{"compound": "Sr(NO3)2", "space_group": "Pa-3", "measured": "a = 7.83 Å (G2_1 type, cubic)", "method": "vdW-DF2", "lattice constant a [Å]": 7.909}
{"compound": "smithsonite (ZnCO3)", "space_group": "R-3c", "measured": "a = 4.653, c = 15.026 Å (smithsonite)", "method": "HSEsol", "lattice constant a [Å]": 4.619, "c lattice constant [Å]": 14.838}
{"compound": "chalcopyrite CdSiAs2", "method": "HSEsol", "remark": "of the electrons alone, at long wavelengths", "index of refraction (n)": 3.27, "optical anisotropy Δn": 0.0168}
{"compound": "orthorhombic SrH2", "method": "r2SCANh", "computed minimum direct band gap [eV]": 5.00}